Ti3Ni3Ge2Si in No. 174 by MACE-MPA-0 (machine-learned potential) (remark: without LO-TO splitting) -> highest-frequency Γ mode without LO–TO splitting 382 1/cm